DFT results

## orthorhombic NiPdPtFe in Pmmm, -2.4% biaxial strain parallel to (001)
DFT (PBE) results
average volume per atom: 13.4 A^3/atom

## monoclinic ordered MoS1.5Se0.5 in Cm
PBE+D3(BJ) results
average volume per atom: 17.8 A^3/atom